| compound | space group | theory | remark | result | measured |
|---|---|---|---|---|---|
| Al$_{3}$Co$_{8}$Mn$_{5}$ | No. 166 | r2SCAN | the magnetic order is undecided | magnetic moment 0.26 μB per atom | - |
| Cu$_{2}$Li$_{4}$Na$_{3}$Cl$_{11}$ | No. 2 | r2SCAN | - | density 2.37 g/cm³; energy above competing phases 37 meV/atom; cohesive energy 3.23 eV/atom | - |
| La$_{2}$OC$_{2}$N$_{4}$ | No. 6 | r2SCAN+rVV10 | - | formation energy -1.44 eV per atom | - |
| RuNaCs$_{2}$O$_{4}$ | No. 2 | PBE | - | volume 20.8 Å³ per atom | - |
| Rb2SeF6 | Fm-3m | r2SCAN | - | volume 17.9 Å³ per atom | - |
| Bi$_{2}$CoY$_{6}$ | No. 189 | r2SCAN | - | largest atomic moment 1.34 μB; magnetisation 0.16 T; size of the spin polarisation at Fermi level 35 % | - |
| Rb2KCrF6 | Fm-3m | HSE06 | - | narrowing of the HSE06 gap on aligning the spins 0.04 eV; HSE06 gap with parallel spins 6.02 eV | - |
| Be$_{2}$P$_{3}$O$_{6}$F$_{7}$ | No. 155 | r2SCAN | - | magnetic moment 0.00 μB per atom | - |
| MnBF$_{6}$ | No. 4 | r2SCAN+U+rVV10 | the magnetic order is undecided | largest atomic moment 3.28 μB; magnetisation 0.50 T; lead of parallel spins over the best other order 0.0 meV per magnetic atom | - |
| Mg2ZnBeTe4 | I-4 | HSE06 | - | calculated band gap 3.06 eV | - |
| Al$_{2}$MgH$_{8}$ | No. 164 | HSE06 | - | calculated least direct gap 6.03 eV | - |
| TlKCs$_{2}$F$_{6}$ | No. 225 | r2SCAN | - | formation energy -2.69 eV per atom | - |
| InBaO$_{2}$Cl | No. 187 | r2SCANh | - | calculated least direct gap 3.63 eV; density 4.61 g/cm³; energy above competing phases 517 meV/atom | - |
| MnMgSi | No. 129 | r2SCAN | - | magnetic moment 0.00 μB per atom | - |
| OsFeSr$_{2}$O$_{6}$ | No. 225 | r2SCAN+U | - | magnetic moment 0.00 μB per atom | - |
| FeAgTl$_{2}$F$_{6}$ | No. 225 | r2SCAN+rVV10 | - | volume 15.8 Å³ per atom | - |
| Cr$_{2}$LiO$_{4}$ | No. 26 | r2SCAN+U | - | volume 9.5 Å³ per atom | - |
| ScLaSe$_{3}$ | No. 62 | r2SCAN | - | volume 25.9 Å³ per atom | - |
| Sn$_{3}$La$_{5}$ | No. 193 | PBE | - | largest atomic moment 0.04 μB; magnetisation 0.02 T; size of the spin polarisation at Fermi level 17 % | - |
| CaZn2N2 | P-3m1 | an optimally tuned hybrid (PBE-based) | - | tuned share of exact exchange at short range 16.3 %; spread of the Wannier function that it's tuned on 2.66 Å² | - |
| Na2ZnTiO4 | C2 | r2SCAN | - | electronic permittivity by r2SCAN 3.08 | - |
| LuCu3S3 | R-3 | PBE | - | density 6.33 g/cm³; energy above competing phases 12 meV/atom; cohesive energy 4.24 eV/atom | LuCu3S3 (trigonal, P-3): density = 6.47 g/cm³ (X-ray) |
| CuNa$_{2}$As | No. 63 | r2SCAN | - | formation energy -0.47 eV per atom | - |
| Cr2VO6 | P42/mnm | r2SCAN+U | - | largest atomic moment 2.09 μB; magnetisation 0.67 T; size of the spin polarisation at Fermi level 100 %; lead of parallel spins over the best other order 41 meV per magnetic atom | - |
| FeCo2P6 | P21/c | r2SCAN | - | formation energy -0.49 eV per atom | - |
| SrSi$_{2}$S$_{5}$ | No. 122 | r2SCAN | - | magnetic moment 0.00 μB per atom | - |
| WS2 | Pma2 | PBE | - | magnetic moment 0.00 μB per atom | - |
| Lu$_{2}$TaO$_{8}$As | No. 82 | HSE06 | - | calculated band gap 6.08 eV | - |
| SrCsI$_{3}$ | No. 63 | r2SCAN | - | magnetic moment 0.00 μB per atom | - |
| AlVMn$_{2}$ | No. 225 | r2SCAN | - | density 5.62 g/cm³; energy above competing phases -32 meV/atom; cohesive energy 4.04 eV/atom; states at Fermi level 0.42 per eV per atom | - |
| Ag2SrSnTe4 | I222 | HSE06 | - | calculated band gap 0.07 eV | - |
| Hf$_{2}$SrBaO$_{6}$ | No. 132 | HSE06 | - | calculated band gap 5.44 eV | - |